Simulation summary

β-Ga2O3, potassium-for-gallium substitution (K_Ga), at the 4i position with 6 O nearest neighbours at 2.00 Å on average by DD-RSH-CAM -> K displacement from the ideal lattice site, charge state 0 0.28 Å